Computed values

PBEsol run on Zr₄In₂BO (P3̄m1) (remark: without LO-TO splitting) finished: highest-frequency Γ mode without LO–TO splitting = 562 cm^-1
r2SCAN run on LaAlS2 (Pmn21) finished: formation energy from the elements = -1.68 eV/atom
rev-vdW-DF2 run on YMnPb (P6₃/mmc) finished: net magnetization = 1.09 Bohr magnetons per atom
r2SCAN run on Ba₅MgS₆ (C2/m) finished: softest optical mode frequency at q = 0 (negative if unstable) = -64.86 cm^-1, one-third of the trace of the high-frequency dielectric tensor = 4.583, directionally averaged long-wavelength refractive index = 2.141